Calculated properties

## SrAl₄O₇ [C2/c], silver on the strontium site, on 1 of 4 sublattice sites
WC results
net spin moment of the cell: 1 μB
largest spin moment on one atom: 0.412 μB

## ilmenite CdSnO₃, rhodium on the tin site, on 1 of 8 sublattice sites
DFT-r2SCAN results
net spin moment of the cell: 1 μB

## Sc5Al3N8 [P4mm], neutral Sc vacancy (site 3 of 4), 32-atom cell
RS-DDH results
remark: doubtful
net spin moment of the cell: 0.250 μB
largest spin moment on one atom: 0.120 μB

## HfV3Ga2N2 [P3m1], C substituting for N (next to 3 Hf and 3 V), 1 in 8
DFT (LDA) results
remark: doubtful
net spin moment of the cell: 0.020 μB

## NiTe₂V₂O₁₀ [P-1], neutral missing oxygen atom (next to 1 Ni and 2 Te), supercell of 30 atoms
PBEsol+SOC results
net spin moment of the cell: 3.991 μB
largest spin moment on one atom: 1.452 μB
largest orbital moment on one atom, in size: 0.153 μB

## Y₃Sc₄N₇ [Immm], carbon on the nitrogen site (site 3 of 4), on 1 of 14 sublattice sites
PBEsol+SOC results
remark: doubtful: the moment doesn't fit the electron count, so bands are partly filled on this k-mesh
net spin moment of the cell: 0.748 μB
largest spin moment on one atom: 0.197 μB
largest orbital moment on one atom, in size: 0.001 μB

## AgBC₄N₄ [P-43m], zinc on the silver site, 25% Zn doping
DFT (LDA) results
net spin moment of the cell: 0.993 μB
largest spin moment on one atom: 0.104 μB

## Ga₄Al₂N₅P [R3], oxygen on the nitrogen site (site 3 of 3), on 1 of 10 sublattice sites
DFT (LDA) results
remark: doubtful
net spin moment of the cell: 0.244 μB
largest spin moment on one atom: 0.039 μB